First-principles data

| compound | space group | theory | cohesive energy [eV per atom] |
|---|---|---|---|
| CuP$_2$ (copper phosphide) | #14 | DFT-r2SCAN | 3.73 |
| intermetallic LaPt | #63 | r²SCAN+rVV10 | 6.41 |